r²SCAN+rVV10 run on C18H28CoN6O12 (space group P-1) finished: average Bader charge of N = -1.32 e, average Bader charge of H = 0.22 e, average Bader charge of Co = 1.42 e, average Bader charge of C = 0.85 e, average Bader charge of O = -1.25 e
r²SCAN+U run on β-bismuth ferrite finished: average volume of bismuth atoms by Bader partitioning = 16.4 Å³, average volume of iron atoms by Bader partitioning = 7.5 Å³, average volume of oxygen atoms by Bader partitioning = 12.1 Å³
DFT (r2SCAN) run on La2Ga3Si (space group P-6m2) finished: ΔHf = -0.82 eV/atom
DFT (r2SCAN) run on BaGe6 (space group Cmcm) finished: modulus of elasticity in shear = 38.3 GPa, Young's modulus E = 93.5 GPa, Poisson's ratio = 0.22, crystallographic density Dx = 5.89 g/cc, bulk modulus −V(∂P/∂V) = 54.4 GPa, universal anisotropy index A^U = 0.19
DFT (r2SCAN) run on Ta2Mo (space group I4/mmm) finished: perceptual lightness L* = 78, a* value = 1, CIE b* = 1, C*ab = 2
r²SCAN with spin–orbit coupling run on C2H5N4O3PZn (space group P21/c) finished: r²SCAN energy gap with spin-orbit interaction = 5.13 eV
DFT (r2SCAN) run on CaY2Pd3 (space group P4/mmm) finished: zz component of the Ca electric-field-gradient tensor in its principal axis system = -0.68 ×10²¹ V/m², EFG asymmetry parameter η at the Ca site = 0.00, magnitude of the Ca quadrupole coupling constant = 0.670 MHz, highest-frequency Ca NQR line = 0.144 MHz, zz component of the Y electric-field-gradient tensor in its principal axis system = 0.99 ×10²¹ V/m², EFG asymmetry parameter η at the Y site = 0.00
DFT (r2SCAN) run on KYGe2O6 (space group C2/c) finished: effective mass of holes at an angle of 12° to [10−1] = 4.5 m_0, hole eff. mass (b direction) = 5.5 m_0, effective mass of holes at an angle of 22° to [101] = 10 m_0
hybrid DFT (HSE06) run on gammaII-lithium iron silicate finished: largest sphere-integrated Fe moment magnitude = 3.34 μB
r²SCAN+rVV10 run on BaLaPdS3 (space group Cmcm) finished: minimum Pd–S interatomic distance = 2.42 angstrom, minimum La–S interatomic distance = 2.86 angstrom, minimum Ba–S interatomic distance = 3.14 angstrom
DFT (r2SCAN) run on Ti3Ni2Pd2As4 (space group Pm) finished: atomic volume = 15.5 Å³/atom
DFT (r2SCAN) run on Mn2CoPt5 (space group Pbam) finished: average volume of manganese atoms by Bader partitioning = 9.7 Å³, average volume of cobalt atoms by Bader partitioning = 10.6 Å³, average volume of platinum atoms by Bader partitioning = 17.3 Å³
hybrid DFT (HSE06) run on TbHI2 (space group R3m) (remark: 4f levels left out) finished: calculated minimum direct band gap = 3.95 eV, calculated band-gap energy (incl. SOC) = 3.48 eV, calculated minimum direct band gap with spin-orbit coupling = 3.77 eV
DFT (r2SCAN) run on Mg2Au2Sn (space group P4/mbm) finished: perceptual lightness L* = 90, a* value = -1, CIE b* = 0.00, C*ab = 1
r²SCAN+rVV10 run on V2Te3 (space group C2/m) finished: 3d-projected electron count per V site in the occupied bands = 3.9, centroid of the occupied V 3d PDOS (E_VBM = 0) = -1.69 eV, 5s-projected electron count per Te site in the occupied bands = 1.8, centroid of the occupied Te 5s PDOS (E_VBM = 0) = -11.30 eV, 5p-projected electron count per Te site in the occupied bands = 4.3, centroid of the occupied Te 5p PDOS (E_VBM = 0) = -2.93 eV
DFT (r2SCAN) run on TaMoIr6 (space group P-6m2) finished: zz component of the Ta electric-field-gradient tensor in its principal axis system = -7.14 ×10²¹ V/m², EFG asymmetry parameter η at the Ta site = 0.00, magnitude of the Ta quadrupole coupling constant = 547 MHz, highest-frequency Ta NQR line = 117 MHz, zz component of the Mo electric-field-gradient tensor in its principal axis system = -2.41 ×10²¹ V/m², EFG asymmetry parameter η at the Mo site = 0.00
DFT (r2SCAN) run on HfVCo4 (space group F-43m) finished: reflectance (λ = 450 nm) = 60 %, reflectance (λ = 550 nm) = 59 %, reflectance (λ = 633 nm) = 62 %, reflectance (λ = 650 nm) = 63 %
DFT (r2SCAN) run on ScZnAl (space group P63/mmc) finished: Im ε_inter at ħω = 3 eV = 11, Im ε_inter at ħω = 5 eV = 12
DFT (r2SCAN) run on Ta4In (space group C2/m) finished: unscreened Drude ħω_p = 3.09 eV, lowest of the three principal unscreened plasma energies = 2.86 eV, position of the lowest plasmon resonance = 19.90 eV, absorptance averaged over the solar spectrum in the opaque limit = 41 %, luminous transmittance T_lum for a 10 nm thin film = 19 %, hyperbolic bandwidth = 0.00 eV
hybrid DFT (HSE06) run on KTbS2 (space group R-3m) (remark: 4f levels left out) finished: calculated energy gap = 3.19 eV
DFT (r2SCAN) run on zinc metagermanate (ZnGeO3) (space group Amm2) finished: CBM effective mass = 0.34 m_0
DFT (r2SCAN) run on MgRh6Ir (space group Fm-3m) finished: C11 = 388 GPa, C12 = 190 GPa, C44 = 184 GPa
DFT (r2SCAN) run on Zr4NiZn (space group I422) finished: PDOS(EF) of zirconium 4d orbitals per eV per atom of Zr = 1.25, PDOS(EF) of nickel 3d orbitals per eV per atom of Ni = 0.48, PDOS(EF) of zinc 3d orbitals per eV per atom of Zn = 0.025
DFT (r2SCAN) run on TlBC4N4 (space group I41/a) finished: energy offset between the first and second valence bands = 0.00 eV